Computed values

BaMoO$_4$ (No. 11) was studied in LDA, where its energy relative to the I41/a structure equals 54.93 meV/atom.
YNbO4 (P2/c) was studied in LDA (remark: doubtful: it includes the strain energy of another functional's geometry), where its energy relative to the I41/a structure equals -11.76 meV/atom.
SrWO4 (P2/c) was studied in RPA@r2SCAN (remark: doubtful: it includes the strain energy of another functional's geometry), where its energy relative to the I41/a structure equals 62.26 meV/atom.
Within LDA, zircon-type O$_4$ScV (No. 141) is found to have an energy relative to the I41/a structure of -1.86 meV/atom.